First-principles data

## bare Mo(110), dicarbonyl(cyclopentadienyl)cobalt adsorbed, 1.12 nm² cell
r2SCAN+rVV10 results
remark: a structure isn't fully relaxed; the adsorbed molecule has a nearly broken bond
molecular adsorption energy (negative if bound): -4.82 eV

## clean Cu(111), bis(ethylcyclopentadienyl)ruthenium adsorbed on a full inhibitor layer of thiophene (bound by thiophene → C4H3S* + ½ H2; 4.7 per nm²), 1.48 nm² of surface per supercell
r2SCAN+rVV10 results
remark: not checked against measurements
molecular adsorption energy (negative if bound): -0.84 eV

## amorphous Si3N4 with 4.3 NH2 and 4.3 NH per nm², bis(cyclopentadienyl)nickel adsorbed, 1.16 nm² cell
optB88-vdW//r2SCAN+rVV10 results
remark: not checked against measurements; one patch of a glass that a learned potential made; the slab has a lower form
molecular adsorption energy (negative if bound): -0.82 eV

## amorphous HfO2 with 6.7 OH per nm², trimethylgallium adsorbed on a full inhibitor layer of butanethiol (bound by BuSH + OH* → C4H9S* + H2O; 3.3 per nm²), less one molecule per cell,, 1.19 nm² cell
ωB97M-V//r2SCAN+rVV10 results
remark: not checked against measurements; one patch of a glass that a learned potential made
molecular adsorption energy (negative if bound): -1.04 eV

## native cobalt oxide, modelled as wurtzite CoO(0001) with 5.7 bridging OH/nm², tricarbonyl(trimethylenemethane)ruthenium adsorbed on a full inhibitor layer of butylphosphonic acid (bound by BuPO3H2 → PC4H10O3* + H*; 2.8 per nm²), less one molecule per cell,, 1.40 nm² of surface per supercell
rev-vdW-DF2//r2SCAN+rVV10 results
remark: not checked against measurements; this method nearly closes the oxide's gap
molecular adsorption energy (negative if bound): -0.84 eV

## clean Ru(0001), tricarbonyl(trimethylenemethane)ruthenium adsorbed on a full inhibitor layer of butyltrihydroxysilane (bound by Si(nBu)(OH)3 → SiC4H11O3* + ½ H2; 5.1 per nm²), 1.57 nm² of surface per supercell
rev-vdW-DF2//r2SCAN+rVV10 results
remark: not checked against measurements
molecular adsorption energy (negative if bound): -0.33 eV

## amorphous-like RuO2 layer on Ru(0001) with 3.8 surface OH per nm² (modelling Ru's native oxide), H2 adsorbed on a full inhibitor layer of butanethiol (bound by BuSH + OH* → C4H9S* + H2O; 3.8 per nm²), 1.57 nm² of surface per supercell
optB88-vdW//r2SCAN+rVV10 results
remark: r2SCAN+rVV10 missed its lab check on layers' densities and losses; a structure isn't fully relaxed; its electronic state is in doubt; one patch of a glass that a learned potential made
molecular adsorption energy (negative if bound): -0.23 eV

## amorphous Si2N2O (1.7 NH2/nm², 3.4 OH/nm², 3.4 NH/nm²), tetrakis(dimethylamido)hafnium adsorbed on a full inhibitor layer of (dimethylamino)trimethylsilane (bound by SiMe3(NMe2) + H* → SiC3H9* + C2H7N; 2.5 per nm²), less one molecule per cell,, 1.18 nm² of surface per supercell
optB88-vdW//r2SCAN+rVV10 results
remark: not checked against measurements; one patch of a glass that a learned potential made; the slab has a lower form
molecular adsorption energy (negative if bound): -1.13 eV

## bare TiN(100) slab, tricarbonyl(trimethylenemethane)ruthenium adsorbed on a full inhibitor layer of pentanenitrile (bound by BuCN → C5H8N* + ½ H2; 2.8 per nm²), less one molecule per cell,, 1.78 nm² of surface per supercell
r2SCAN+rVV10 results
remark: not checked against measurements
molecular adsorption energy (negative if bound): -1.39 eV

## bare W(110), TaCl5 adsorbed on a full inhibitor layer of butanethiol (bound by BuSH → C4H9S* + ½ H2; 6.1 per nm²), 1.48 nm² cell
rev-vdW-DF2//r2SCAN+rVV10 results
remark: not checked against measurements
molecular adsorption energy (negative if bound): -0.60 eV

## amorphous SiO2 with 4.1 OH per 100 Å² of surface, tricarbonyl(trimethylenemethane)ruthenium adsorbed on a full inhibitor layer of phenol (bound by phenol + OH* → C6H5O* + H2O; 4.1 per nm²), 1.45 nm² of surface per supercell
r2SCAN+rVV10 results
remark: not checked against measurements; one patch of a glass that a learned potential made; the slab has a lower form
molecular adsorption energy (negative if bound): -0.55 eV

## bare NiSi(010), in the setting Pnma, whose b is the shortest axis, bis(ethylcyclopentadienyl)ruthenium adsorbed on a full inhibitor layer of (dimethylamino)trimethylsilane (bound by SiMe3(NMe2) → SiC5H14N* + ½ H2; 0.9 per nm²), 1.13 nm² cell
rev-vdW-DF2//r2SCAN+rVV10 results
remark: not checked against measurements; the slab has a lower form
molecular adsorption energy (negative if bound): -1.09 eV

## Si(100)-(2×1), with one NH2 and one H on each dimer, and every NH2 on the same side of the row, tetrakis(dimethylamido)hafnium adsorbed on a full inhibitor layer of butanethiol (bound by BuSH + NH2* → C4H9S* + NH3; 3.4 per nm²), 1.18 nm² cell
rev-vdW-DF2//r2SCAN+rVV10 results
remark: not checked against measurements
molecular adsorption energy (negative if bound): -0.60 eV